DFT results

Q: What does r2SCAN+D3(BJ) give for Ga2TeSe [R3m] (+1.5% biaxial strain in the (0001) plane)?
A: The volume is 28 A^3/atom.